First-principles data

compound, symmetry, method, result
La2RuPt3P4, #115, r2SCAN meta-GGA, formation energy -1.10 eV per atom
AgSe3, #139, r2SCAN meta-GGA, product of resistivity and electron mean free path along the least favourable axis 8.99 ×10⁻¹⁶ Ω m²
LaPt2GaAl, I-4m2, r2SCAN meta-GGA, density of states at the Fermi energy including spin-orbit interaction 0.59 per eV per atom
La8In3, C2/m, r2SCAN meta-GGA, average net Bader charge per La atom 0.58 e; average net Bader charge per In atom -1.55 e